compound, symmetry, system, method, remark, result
SnBiSbTe4, -, "neutral Sn vacancy in a sheet, 28-atom cell", PBEsol, doubtful, work function 5.21 eV
AuInTe₂, #160, "As_Te defect (next to 3 Au and 1 In), 1 of 14 replaced", SevenNet-l3i5 (machine-learned potential), -, substitution energy 0.62 eV